Calculations on chlorine substituting for oxygen in amorphous indium gallium zinc oxide (In:Ga:Zn = 1:3:6) (O site with original O–Zn bond lengths of 1.93, 1.98, 2.00 and 2.11 Å, E_F at the CBM, referenced to ½Cl₂ and ½O₂) with HSE06 (remark: a learned potential made the glass; not checked against measurements; one site in one model) yield an energy required to form the defect in charge state +1 of 1.28 eV and an energy required to form the defect in charge state -1 of 3.20 eV.
With RPBE//rev-vdW-DF2, we obtain for adsorbed CCHCHCHC on Mo(110) (remark: the same calculation in rev-vdW-DF2 missed its lab check) a formation energy w.r.t. CH₄(g) + H₂(g) of 5.27 eV.
Calculations on the surface reaction cyclo[C(CH₂CH₃)(SiI)CHCHCHCH](ads) → EtCp(ads) + SiI(ads) on Ni-terminated δ-Ni₂Si(100) (b < a < c setting) with RPBE//rev-vdW-DF2 (remark: only an estimate, as no saddle converged) yield a reaction barrier measured from the adsorbed reactant of 0.63 eV.
Calculations on the gas-phase reaction CH3CH(CH3)NHCCH → CH3CHCH2 + CHCNH2 with optB88-vdW//PBE0-D3(BJ) (remark: not checked against measurements) yield a ΔH_298K of reaction of 75.6 kJ/mol.
Calculations on the reaction Ru(CF3C(O)CC(CF3)O)(hfac)* → Ru(hfac)* + CF3C(O)CC(CF3)O* on Ru(0001) (hfac: hexafluoroacetylacetonate) with rev-vdW-DF2 (remark: this method missed its lab check; the barrier may be too low, as DFT didn't follow the whole path; DFT didn't follow the whole path) yield a reaction barrier measured from the adsorbed reactant of 0.99 eV.
Calculations on layered hexagonal (held flat) GaN with As on 8.33% of the anion sites (Ga₄₈N₄₄As₄ supercell, cell shape and volume relaxed to zero stress) with HSE06 on r2SCAN+rVV10 geometries (remark: not checked against measurements) yield a ΔE_v relative to wurtzite (anion alignment) of 0.17 eV and a conduction band edge position relative to the wurtzite conduction band edge, aligned at the anions of -0.16 eV.
With r2SCAN, we obtain for interstitial Ti in alpha-Al2O3 (R-3c) (remark: the spin is unsure; a lower state may be missing; the guest may have taken a host atom's site) a no. of unpaired e⁻ (charge +4) of 0.0, a no. of unpaired e⁻ (charge +3) of 1 and a m_loc(Ti), q = +3, PAW-sphere projection of 0.89 μB.
Calculations on loss of one H atom from adsorbed CH₂CNH to the surface, forming CH₂CN* and H*, on Si-terminated NiSi₂(111) with rev-vdW-DF2 (remark: not checked against measurements) yield a reaction energy with each species adsorbed separately of 0.42 eV.
With HSE06 on r2SCAN geometries, we obtain for a Ga atom (neighbours O at 1.82, 1.95, 1.96, 2.01 and 2.10 Å; nearest metal Ga at 3.00 Å; 5.12 Å from the defect) at an O vacancy (charge +1; the missing O was bonded to 3 Ga; nearest metals Ga at 1.7 Å, Ga at 2.4 Å, Zn at 3.3 Å, Zn at 3.4 Å and Ga at 3.5 Å) in Ga-Zn-O in the amorphous phase (Ga:Zn at. ratio 2:1) (remark: a learned potential made the glass; this form is never the stable one in HSE06) a s-orbital spin population in the atom's PAW sphere of 0.001 electrons, an α minus β p-electron population in the atom's PAW sphere of 0.001 electrons and a local d spin magnetization in the PAW sphere of 0.000 electrons.
With PBE0-D3(BJ) on r2SCAN+rVV10 geometries, we obtain for the reaction Si-C + HF → Si-F + H-C of one molecule with one Si-C bond in amorphous hydrogenated silicon carbonitride (a-SiCN:H) containing 39 at.% hydrogen (Si₃₆N₂₂C₂₈H₅₄ model) (one representative bond, r = 1.85 Å, attacked atom Si (neighbors H ×1, N ×1, C ×2), leaving atom C (neighbors H ×1, Si ×3, angles to the bond 106°/110°/116°)) (remark: not checked against measurements; the glass is a bond-switching model) an E(pre-reaction complex) − E(empty glass) − E(free molecule) of -0.63 eV.
With LAK on r2SCAN geometries, we obtain for an O atom (bonded to 3 In and 1 Zn; 2.97 Å from the defect) at an O vacancy holding one H (charge -1; as H on metal; the missing O was bonded to 1 In, 1 Ga and 1 Zn; nearest metals In at 1.5 Å, Ga at 1.7 Å, Zn at 1.9 Å, Zn at 3.4 Å and Zn at 3.4 Å) in a-InGaZnO₄ at a low density of 5.24 g/cm³ (remark: such values missed their lab check; a learned potential made the glass; metals trap two of the electrons, and in HSE06 such forms are almost never as stable as charge +1) a ¹⁷O QCC (C_Q) of 2.24 MHz.
With r2SCAN on r2SCAN+rVV10 geometries, we obtain for one CH4 molecule in organosilicate glass (SiCOH) with CH2 as a quarter of its bridges (modelled as Si32C16O48H32) (at one cell's lowest site, centred 2.81 Å from the nearest atom of the undisturbed glass, closest contact H to H 2.49 Å) (remark: not checked against measurements; the glass is a bond-switching model) a solution energy (relative to the free gas, negative if bound) of -0.09 eV.